Simulation summary

- β-Si3N4(0001) functionalized with 6.0 NH2 and 6.0 NH per square nanometer, reaction N-H* + N-Sn(NMe2)3* → (N)2Sn(NMe2)2* + HNMe2 (later ligand exchange; following N-H* + Sn(NMe2)4 → N-Sn(NMe2)3* + HNMe2; the grafted Sn is bonded to one NH of the surface), computational cell spanning 1.50 nm^2: RPBE//r2SCAN+rVV10 (remark: not checked against measurements) ΔE_rxn,sep at the best site found 0.01 eV
- amorphous InGaZnO_x (In/Ga/Zn molar ratio 4/1/1), O vacancy holding one H (charge 0; as H on metal; the missing O was bonded to 3 In; nearest metals Ga at 2.0 Å, In at 2.3 Å, In at 2.3 Å, In at 2.6 Å and In at 3.7 Å): HSE06 on r2SCAN geometries (remark: not checked against measurements; a learned potential made the glass; the structure isn't a minimum in HSE06; it may ionize in a larger cell; this form is never the stable one in HSE06) rms EPR linewidth ΔB_rms (whole pattern, In, Ga and H hyperfine structure) 87.3 mT, overall ESR hyperfine broadening from In, Ga and H nuclei (standard deviation σ, single dominant nucleus excluded) 24.0 mT, spin delocalization (participation ratio, fraction of the ~170-atom cell) 0.035
- GaInZnO4 (R3m), fluorine substitutional on oxygen, ordered crystal model, O site in a 1 Ga/3 Zn coordination shell, defect charge q = +1, N_def = 1×10^20 cm^-3, phonon-electron scattering omitted: HSE06 (partly with r2SCAN force constants) + T-matrix and Boltzmann transport (remark: the same calculation in r2SCAN missed its lab check on dopants that give free carriers; the real, disordered material conducts heat much less well) mean phonon-defect scattering rate at 1.5 THz (mass perturbation only) 0.00086 ns⁻¹
- an adatom of Al on free-standing monolayer SnSe (puckered): HSE06 (remark: such sites, shapes and spins missed their lab check) spin magnetic moment per supercell, charge state +2 1 μB, d_min(Al–Se) in charge state +2 2.43 angstrom, h_Al above the outer atomic plane (q = +2) 0.99 angstrom, Bader partial charge on the Al atom, cell charge +2 1.44 e, spin magnetic moment per supercell, charge state +1 0.0 μB, d_min(Al–Se) in charge state +1 2.72 angstrom
- the reaction Co(CH3CH(CH3)NC(CH2)NCH(CH3)CH3)* → Co* + CH3CH(CH3)NC(CH2)NCH(CH3)CH3* on Co/Si-terminated CoSi2(110): optB88-vdW//rev-vdW-DF2 (remark: this method puts whole depositions too far uphill) energy change of the surface reaction, each species adsorbed on its own -0.44 eV
- reaction MoCp(CO)2(NO)* → Mo(cyclo[CCHCHCHCH])(CO)2(NO)* + H* on Mo(110) precovered with 6.8 O per nm², periodic surface cell of 1.75 square nanometres: harmonic transition-state theory on r2SCAN+rVV10//rev-vdW-DF2 (remark: the same calculation in rev-vdW-DF2 missed its lab check on clean surfaces' barriers; the barrier may be too high, as the path starts above the reactants' lowest state; may be too fast, as any rise to the separated fragments isn't counted) common logarithm of the reaction probability per surface collision from the gas phase at 300 °C, layer blocking not included 0.0
- beta-Ga2O3 (C2/m), Ca on Ga's site next to a vacancy of O, charge +2, spin 1/2, on the Ga site with 4 O at a mean 1.84 Å and the O site with 3 Ga at a mean 1.91 Å, about C1 symmetry, nucleus: O with 3 Ga at 1.85 to 1.99 Å, 2.58 Å from the atom with the most spin: HSE06 ¹⁷O HFC principal value A_ii (lowest in magnitude) -5.88 MHz, ¹⁷O A-tensor eigenvalue of intermediate magnitude -5.95 MHz, ¹⁷O A-tensor eigenvalue of largest magnitude -66.0 MHz, A_iso^core(¹⁷O) 17.0 MHz
- complex formed between RhH(PF3)4 and NH2 prior to the gas-phase abstraction yielding Rh(PF3)4 and NH3, doublet spin state: ωB97X-D3(BJ) molar entropy at 298 K and 1 bar referenced to the isolated reactants -95.7 J/(mol K), net charge of the first reactant fragment from Hirshfeld population analysis -0.05 e, integrated spin density on the atoms of reactant 1 0.01
- amorphous Ga-Zn oxide (Ga:Zn = 5:1), O atom (bonded to 2 Ga and 1 Zn at 1.82 to 2.09 Å), defect-free, quenched sample 6: HSE06 on r2SCAN geometries (remark: such values missed their lab check; a learned potential made the glass) NQCC C_Q for ¹⁷O 6.00 MHz
- Ge-doped rock-salt MgO (1 Ge replacing Mg, 1 Mg vacancy, 16 formula units), most stable configuration found, cell and ions fully relaxed, I4/mmm symmetry: r2SCAN+rVV10 (remark: not checked against measurements) average distance from Mg to its bonded neighbors 2.087 angstrom, length of the shortest bond to any magnesium atom 1.964 angstrom, effective co-ordination number of magnesium 5.9, maximum deviation of magnesium from its ideal crystallographic position 0.09 angstrom, average distance from Ge to its bonded neighbors 1.919 angstrom, length of the shortest bond to any germanium atom 1.859 angstrom
- clean Cu(110), ordered monolayer of the thiol C4H10S (R-SH → RS* + ½ H2, R = butyl), surface density 5.58 molecules per nm², 1 in each cell: r2SCAN+rVV10 on rev-vdW-DF2 geometries (remark: this kind of calculation missed its lab check; without the metal adatoms that real thiolates bind; such changes were mostly too negative; a thicker slab binds a little more weakly) ΔΦ -0.63 eV
- reaction SiH3CH3* → CH3* + SiH3* on Si-terminated MnP-type RhSi(011) (axes b < a < c) precovered with 8.8 Cl per nm², periodic surface cell of 1.58 square nanometres: r2SCAN+rVV10//rev-vdW-DF2 (remark: the same calculation in rev-vdW-DF2 missed its lab check on clean surfaces' barriers; the saddle has no imaginary mode on a rigid slab) E_a,rev (from separately adsorbed products) 1.30 eV, saddle-point energy with respect to the gaseous reactant 0.45 eV
- the aqueous cleavage of the Hf-O bond of Hf(OH)3-OSi(OH)3 (a cluster model of a silicate of Hf) by acid hydrolysis with H3O⁺, 3 further explicit waters, etchant at 1 mol/L, hydrolysis: ωB97M-V/SMD//B3LYP-D4 (remark: this method missed its lab check; the metal has fewer neighbors than in many solids, so may react far more easily than its film; the metal may hold too few waters; ωB97M-V's barriers on metals are below measured ones; forms with a further bridge, which can be much lower, were left out) ΔG‡(25 °C, largest rise from reactants or any earlier minimum) 53.9 kJ mol⁻¹, common logarithm of the transition-state theory (TST) rate per bond per second in 1 molar etchant at 25 °C 3.4
- HfO2 (Pca21), Si on Hf's site, net spin 1 μB at charge +1 and 0 μB at charge 0: r²SCAN (remark: from an extrapolated curve; such barriers missed their lab check, and real ones can be far lower) electron capture barrier from Marcus theory (initial charge state +1) 1.99 eV, classical activation energy for hole capture at charge 0, from the CC diagram 0.20 eV, Marcus activation energy for hole capture by the defect in charge state 0 0.21 eV
- ordered Ga0.875Al0.125As (F-43m), carbon substitutional on arsenic, ordered-alloy host, Wyckoff position 16e, coordinated by 1 Al and 3 Ga (mean bond length 2.45 Å), growth limit most favourable to the defect, Δμ(C) = 0 eV, Δμ(As) = -0.86 eV vs. the elemental phases: r2SCAN with HSE06 band edges + a hydrogenic model with r2SCAN's band mass (remark: not checked against measurements) formation energy at the VBM for charge state 0 2.08 eV
- gaseous NbMe3, name: trimethylniobium: G0W0@ωB97X-D3(BJ)//ωB97X-D3(BJ) (remark: not checked against measurements) ionisation energy of occupied level 7, counted from the highest, degenerate levels grouped 13.8 eV, ionisation energy of occupied level 8, counted from the highest, degenerate levels grouped 21.4 eV, ionisation energy of occupied level 9, counted from the highest, degenerate levels grouped 39.0 eV
- substitutional defect Si_S in an unsupported 1T-PtS2 sheet one monolayer thick: r2SCAN+rVV10+SOC (remark: the same atoms are lower as another defect; such values missed their lab check) (0/+1) CTL above the VBM -0.14 eV, (0/+1) CTL below the CBM 2.15 eV, ε(+1/0) − E_vac -6.74 eV, (-1/0) CTL above the VBM 1.60 eV, (-1/0) CTL below the CBM 0.41 eV, ε(0/-1) − E_vac -5.00 eV
- first transition state in the aqueous oxidation of the Si-Si bond of SiH-Si at a corner of a ten-atom cage cut from silicon and capped with H, as on a (111) face (a cluster model of silicon) by H2O2 with F⁻, 3 further explicit waters, etchant at 1 mol/L, its parts already together, multistep oxidation; at this point: Si-O forms and 2 H transfers: ωB97M-V/SMD//B3LYP-D4 Wiberg bond index (WBI) for the Si-Si bond to the departing group 0.96, partial charge on the central Si from IAO population analysis 0.03 e, IAO atomic charge on the departing Si atom 0.34 e
- fluorine-terminated bixbyite-type Y2O3(111) with a F surface density of 3.1 nm⁻², reaction Y* + 3 F* + 3 SiH4(g) → Y vacancy + YH3(g) + 3 SiH3F(g) at a top Y atom (originally bonded to 3 O and 3 F), in-plane supercell area: 1.94 nm2: r2SCAN+rVV10 (remark: this method missed its lab check on which materials etch) overall reaction energy per removed atom 12.73 eV
- layered hexagonal (held flat) Zn0.67Mg0.33O with La on 4.17% of the cation sites and compensating vacancies on 2.08% of the cation sites, stress-free, one quasi-random Zn29Mg16La2O48 cell: LDA (remark: not checked against measurements) lattice parameter a 3.436 angstrom, c 4.349 angstrom
- aqueous SiF3-OSi(OH)3 + OH⁻ reaction (Si–O cleavage, SiO2 cluster model), plus 4 explicit H2O, etchant conc. 1 M, proceeding associatively: LC-ωPBE-D3(BJ)/SMD//B3LYP-D4 (remark: this method missed its lab check) ΔG‡(25 °C, largest rise from reactants or any earlier minimum) 62.7 kJ mol⁻¹, common logarithm of the transition-state theory (TST) rate per bond per second in 1 molar etchant at 25 °C 1.8
- an O vacancy holding one H in amorphous In-Sn oxide (In:Sn = 1:1): r²SCAN (remark: a learned potential made the glass; not checked against measurements) standard deviation over sites of the reaction energy per H for filling the vacancy from H2 gas, charge state 0 empty and +1 filled, Fermi level at the CBM 0.27 eV, standard deviation over sites of the reaction energy per H for filling the vacancy from H2 gas, charge state +2 empty and +1 filled, Fermi level at the CBM 0.40 eV
- Ti at the Σ9 (114)[1-10] symmetric tilt grain boundary in bcc W, substituting on the most compressed W site, one solute atom per 0.85 nm²: r²SCAN (remark: this method missed its lab check) ΔE_seg (bulk W substitutional reference, negative = exothermic segregation) 0.45 eV
- ZnEt2 adsorbed on AlN(0001), with OH on three in four of the top Al atoms and H2O on the rest, adsorbed as the whole molecule, 1.00 per square nanometre: r2SCAN+rVV10 (remark: the slab has an unscreened polarization field; the surface is metastable, as it has a lower form) shortest bond from adsorbate Zn to surface O 2.13 angstrom, largest change in Zn-C bond length on adsorption 0.105 angstrom
- alpha-Al2O3 (R-3c), Pt on Al's site, charge -2, spin 1/2, about C1 symmetry, nucleus: O with 3 Al at 1.81 to 1.84 Å and 1 Pt at 2.01 Å, 2.01 Å from the atom with the most spin: r2SCAN on HSE06 geometries (remark: this charge is never the stable one) ¹⁷O C_Q 1.76 MHz, net spin within the atom's Voronoi cell 0.049 electrons
- reaction Ru(EtCp)(dmpd)* → Ru(EtCp)* + dmpd* on Ru(10-15) precovered with 1.2 dmpd per nm², 1.69 nm² cell, dmpd: 2,4-dimethylpentadienyl: RPBE//rev-vdW-DF2 saddle-point energy with respect to the gaseous reactant 2.09 eV
- m-Hf0.5Zr0.5O2 (-111) slab in vacuum (P21/c, 6 cation layers), Hf and Zr on alternating planes, bare faces, 2 Dy_Hf + 1 V_O in each 44 Å² cell, dopants at the film centre: r2SCAN+rVV10 (remark: not checked against measurements; the k-mesh can miss a band edge; 4f levels left out) E_vac − E_VBM at the surface with the higher E_vac 6.84 eV, IP (surface with the lower vacuum level) 6.67 eV, electron affinity of the surface with the higher vacuum level 3.20 eV, electron affinity relative to the lower of the film's two vacuum levels 3.02 eV, theoretical E_gap (counting any surface states) 3.65 eV
- amorphous In2O3, In atom (bonded to 5 O at 2.04 to 2.19 Å), quenched structure 7, no defects: r²SCAN (remark: such values missed their lab check, which had only other elements; a learned potential made the glass) ¹¹⁵In nuclear quadrupole coupling constant (C_Q) 176 MHz, EFG asymmetry parameter η 0.86
- solid W(C10H18F4P2)(CO)5 (C10H18F4P2 has SMILES CC(C)(C)P1C(F)(F)P(C(C)(C)C)C1(F)F), crystalline molecular solid, P21/c symmetry, primitive-cell Z = 8: r2SCAN+rVV10//rev-vdW-DF2 (remark: the same calculation in rev-vdW-DF2 missed its lab check on differences between like compounds) magnitude of the static lattice energy (vibrations neglected) 128.6 kJ mol⁻¹, latent heat of sublimation at 298 K, estimated by subtracting 2RT from the static energy 123.6 kJ mol⁻¹
- zinc-blende GaP (F-43m), Zn migration by the interstitial mechanism, path: the lowest for long-range travel, charge 0: r²SCAN (remark: a rival form or path lies close; not checked against measurements) ΔP_min, lowest principal value of the transition-state elastic dipole tensor less the orientational average of the ground-state one (P > 0 for expansion) -4.2 eV, intermediate principal value of the saddle-point elastic dipole tensor relative to the orientation-averaged ground state (positive = expansive) 0.0 eV, maximum eigenvalue of the elastic dipole difference P_saddle − ⟨P_gs⟩, with ⟨ ⟩ the average over orientations (positive = expansive) 2.5 eV
- α-cristobalite SiO2(101) surface with 4.9 single silanol groups/nm², reaction O-H* + SiCl4 + NH3 → O-SiCl3* + NH3·HCl (first ligand exchange), computational cell spanning 1.63 nm^2: RPBE//r2SCAN+rVV10 (remark: r2SCAN+rVV10 missed its lab check on barriers) E_a (from the adsorbed state) 0.58 eV, ΔE‡ relative to separated reactants 0.43 eV, E_a,rev (from adsorbed products) 1.06 eV
- MoP (P-6m2), cadmium diffusion via vacancies, replacing phosphorus, with a phosphorus-site vacancy as its partner: RPBE on r2SCAN geometries (remark: the same calculation in r2SCAN missed its lab check) Q at fixed vacancy concentration 1.65 eV